Simulation summary

* WTmSr₂O₆ (No. 12): r²SCAN+U effective electron mass at 4° to the a* axis 0.68 m0, electron effective mass perpendicular to that direction 1.3 m0